Calculated properties

[r²SCAN] YAg2InO4 [P-3m1]: Ag RMS displacement per axis at 0 K = 0.048 angstrom, Y RMS displacement per axis at 0 K = 0.038 angstrom, In RMS displacement per axis at 0 K = 0.034 angstrom, O RMS displacement per axis at 0 K = 0.055 angstrom
[r2SCAN+rVV10] SmRbS₂ [R3̄m, no. 166]: Rb RMS displacement per axis at 0 K = 0.050 angstrom, Sm RMS displacement per axis at 0 K = 0.036 angstrom, S RMS displacement per axis at 0 K = 0.052 angstrom
[r2SCAN+rVV10] MgSrBaSbAs [Cmc2₁, no. 36]: Ba RMS displacement per axis at 0 K = 0.040 angstrom, Sr RMS displacement per axis at 0 K = 0.047 angstrom, Mg RMS displacement per axis at 0 K = 0.061 angstrom, Sb RMS displacement per axis at 0 K = 0.040 angstrom, As RMS displacement per axis at 0 K = 0.046 angstrom
[r2SCAN+U] Ca₂Mn(PO₄)₂·2H₂O [P1̄, no. 2]: Ca RMS displacement per axis at 0 K = 0.049 angstrom, Mn RMS displacement per axis at 0 K = 0.046 angstrom, H RMS displacement per axis at 0 K = 0.127 angstrom, P RMS displacement per axis at 0 K = 0.041 angstrom, O RMS displacement per axis at 0 K = 0.059 angstrom